Calculated properties

[r²SCAN] Sr2Pd3ZnAl4 (P-4m2): unscreened Drude plasma energy = 4.88 eV, smallest eigenvalue of the unscreened plasma frequency tensor = 3.65 eV, lowest plasmon energy ħω_pl = 11.88 eV, localized surface plasmon resonance quality factor −ε1/ε2 at 633 nm = 1.0, solar absorptance αs (opaque) = 27 %, daylight transmission at 10 nm thickness = 35 %
[r²SCAN] Ir2In2Ga (Ibam, orthorhombic): Ga 4s orbital occupancy per atom = 1.0, occupied Ga 4s band centre relative to EF = -7.28 eV, Ga 4p orbital occupancy per atom = 2.1, occupied Ga 4p band centre relative to EF = -4.40 eV
[r²SCAN] YSc2Pd4Ga (R-3m, rhombohedral): PDOS(EF) of yttrium 4d orbitals per eV per atom of Y = 0.71, PDOS(EF) of scandium 3d orbitals per eV per atom of Sc = 0.82, PDOS(EF) of palladium 4d orbitals per eV per atom of Pd = 0.16, PDOS(EF) of gallium 4s orbitals per eV per atom of Ga = 0.10, PDOS(EF) of gallium 4p orbitals per eV per atom of Ga = 0.41
[r²SCAN+rVV10] Hg2USe2 (C2/m, monoclinic): magnitude of ms(U) with SOC = 2.20 μB, total spin mag. moment incl. SO coupling = 2.39 μB per formula unit
[r²SCAN] LaIr2P2 (I4/mmm, tetragonal): calculated energy band gap = 0.00 eV
[r²SCAN] RuAsO4 (I4_1md, tetragonal): V/N = 10.1 A^3/atom
[r²SCAN] Mg4Pt2GaSi (P-6m2, hexagonal): DOS at the Fermi level = 0.15 per eV per atom
[r²SCAN shifted to the HSE06 gap] Mg3PN (Pnma): real part of the refractive index for E ∥ a at 589 nm = 2.98, index of refraction along b at a wavelength of 589 nm = 2.97, refractive index for 589 nm light polarised parallel to the c-axis = 2.96